Computed values

1. Zr₂SiGe (Pmn2₁): GGA-PBEsol lattice parameter a 3.823 Å, lattice parameter b 6.995 Å, lattice parameter c 5.323 Å, theoretical density 6.606 g/cm^3, mean nearest-neighbor separation 2.630 Å, shortest nearest-neighbor distance 2.539 Å
2. MgZn2S2Se (P3m1), neutral Se interstitial, 24-atom cell: GGA-PBE calculated largest energy gap near the Fermi level 1.703 eV, calculated E_LUMO − E_HOMO 1.703 eV
3. CuI (copper(I) iodide) (P3m1), nanosheet, layer count 1: PBE+D3(BJ)+SOC ionization potential (IP) 4.40 eV [observed: CuI (F-43m): ionisation energy 6 eV (photoemission threshold)]
4. ScYO3 (R3c): HSEsol calculated largest energy gap near the Fermi level 6.221 eV, calculated E_LUMO − E_HOMO 6.221 eV [observed: ScYO3 (phase not stated): band gap 5.8 eV (film, co-sputtered on Ge)]